First-principles data

compound; space group; functional; remark; formation energy [eV atom⁻¹]
TiHfCN; I-4m2; MACE-MPA-0 (machine-learned potential); -; -1.4
TiNbSnC; P-3m1; optB88-vdW; -; -0.6
GaAl4Sb2N3; C2; r2SCAN meta-GGA; -; -0.5
ordered Zr0.5Hf0.5N; R-3m; DFT (PBEsol); -; -1.9
Nb3ZnPt4; I4/mmm; RPA@r2SCAN; -; -0.5
B3As2Bi; P3m1; DFT-LDA; -; 0.4
SrMg5Pd2; Immm; r2SCAN+D3(BJ); -; -0.4
Co3NiCu2In2; Fmmm; DFT (PBEsol); -; 0.1
LaGaSe2; P21; r2SCAN meta-GGA; -; -1.6
ordered Ge0.5Si0.5O2; Cmmm; HSE06 hybrid DFT; doubtful: it includes the strain energy of another functional's geometry; -2.3
ordered Ge0.75Si0.25; Pmma; DFT-LDA; -; 0.0
Ga3AlNAs3; Pmm2; SCAN; doubtful: it includes the strain energy of another functional's geometry; -0.4
Ca2BN2Br; R-3m; DFT (PBEsol); -; -1.5
Pb2Sn3HgSe6; Cm; rVV10; doubtful: it includes the strain energy of another functional's geometry; -0.4
Ta2Zr2MoP5; P-6m2; SCAN; doubtful: it includes the strain energy of another functional's geometry; -1.0
Sr2CaSnTeSe3; Pm; rSCAN; doubtful: it includes the strain energy of another functional's geometry; -1.7